Computed values

ordered Cd<sub>0.5</sub>Hg<sub>0.5</sub>Te (110) surface (I-42d), 13.8 Å film | HISS | conduction band minimum below the vacuum level 4.08 eV
ordered Cd<sub>0.25</sub>Zn<sub>0.75</sub>S (11-20) surface (R3m), 9.6 Å film | PBEsol | conduction band minimum below the vacuum level 3.90 eV
CaNiAsN (100) surface (P4/nmm), 3.7 Å film | r2SCAN | conduction band minimum below the vacuum level 3.18 eV
Sb<sub>2</sub>S<sub>3</sub>, neutral Sb on the S site (Sb<sub>S</sub>) (2-fold site) in a sheet, 30-atom cell | r2SCAN (remark: doubtful) | conduction band minimum below the vacuum level 4.57 eV
SrZnOTe (Cmc21), (100) surface, 10.6 Å film | r2SCAN | conduction band minimum below the vacuum level 2.43 eV
Zn<sub>2</sub>GaPN<sub>4</sub> (100) surface (I-4), 8.9 Å film | LDA | conduction band minimum below the vacuum level 5.80 eV
Ra<sub>2</sub>Sn (111) surface (Fm-3m), 19.6 Å film | HSEsol | conduction band minimum below the vacuum level 2.01 eV
Ba2SrSn2Sb4 (C2/m), (010) surface, 5.3 Å film | LDA | conduction band minimum below the vacuum level 3.05 eV
Pt<sub>3</sub>PdSe<sub>8</sub> (R-3m), sheet, 2 layers | r²SCAN+D3(BJ)-ATM | conduction band minimum below the vacuum level 5.05 eV
Th<sub>2</sub>N<sub>2</sub>Se (11-20) surface (P-3m1), 8.0 Å film | r²SCAN+SOC | conduction band minimum below the vacuum level 2.19 eV
Bi<sub>2</sub>SSe<sub>2</sub> (001) surface (Pnma), 5.8 Å film | MS0 | conduction band minimum below the vacuum level 4.33 eV
Ga5P3As2 (Imm2), (100) surface, 3.9 Å film | PBEsol | conduction band minimum below the vacuum level 3.75 eV
Cd<sub>2</sub>SnGeAs<sub>4</sub> (100) surface (I-42m), 11.8 Å film | LDA | conduction band minimum below the vacuum level 4.69 eV
MgMn2O8, sheet | HSE06 | conduction band minimum below the vacuum level 6.31 eV
K2IrO4 (C2/m), (001) surface, 5.8 Å film | r2SCAN | conduction band minimum below the vacuum level 3.03 eV
InSnTe, sheet | HSE06 | conduction band minimum below the vacuum level 4.28 eV
In<sub>4</sub>P<sub>2</sub>AsSb (11-20) surface (P3m1), 6.4 Å film | HSE06 | conduction band minimum below the vacuum level 3.99 eV
LiCNS (010) surface (Pnma), 5.4 Å film | N12-SX (remark: doubtful: the cells may differ in a second way, such as a distortion that only some of them made, so their differences needn't come from the stated change) | conduction band minimum below the vacuum level 2.09 eV
Na<sub>3</sub>Ba<sub>3</sub>AsSb<sub>2</sub> (10-10) surface (P-62m), 14.4 Å film | r2SCAN | conduction band minimum below the vacuum level 2.02 eV
YHOS (010) surface (P2<sub>1</sub>/m), 7.7 Å film | HSE06 | conduction band minimum below the vacuum level 1.67 eV
UV<sub>2</sub>O<sub>6</sub> (11-20) surface (P-31m), 9.9 Å film | HSE06 (remark: doubtful) | conduction band minimum below the vacuum level 4.11 eV
ordered W<sub>0.5</sub>Mo<sub>0.5</sub>S<sub>2</sub> (Cmm2), sheet, 1 layer | LDA | conduction band minimum below the vacuum level 4.35 eV
ZnHfN<sub>2</sub> (11-20) surface (P3m1), 9.7 Å film | HSE12 | conduction band minimum below the vacuum level 1.60 eV
ordered K<sub>1.5</sub>Na<sub>1.5</sub>Bi (11-20) surface (P3m1), 14.1 Å film | PBEsol | conduction band minimum below the vacuum level 2.70 eV